First-principles data

formula; symmetry; method; result
C6O3N6; P63/m; r2SCAN+D4; "density 1.61 g/cm³; energy above competing phases 246 meV/atom"
CaGeTe2; R-3m; r2SCAN; "density 5.10 g/cm³; energy above competing phases 108 meV/atom; cohesive energy 3.51 eV/atom"